Computed values

monoclinic In₄Te₂SeS in Pm, #6, nanosheet, 2L / HSE06@PBE (remark: doubtful) / electron affinity: 4.1 eV
rhombohedral strontium disilicide (SrSi₂) in R3̄m, #166, (112̄0)-oriented surface, 9.7 Å slab / DFT-PBE (remark: doubtful: it includes the strain energy of another functional's geometry) / surface energy: 0.9 J/m2
LiNbO3-type lithium tantalate, (112̄0)-oriented surface, 7.7 Å slab / DFT-PBE / ionization energy: 7.0 eV
SnGeSb4Te8 in Cm, sheet, 1 layer / rVV10 / energy of formation: -0.1 eV/atom